GGA-PBEsol gives Bi2Sb4O8S (P-1) (remark: doubtful: the cell and its end members may not have kept one structure) an excess enthalpy over a mechanical mixture of R-3 Bi6O8S and R-3 Sb6O8S of -1.929 meV/atom.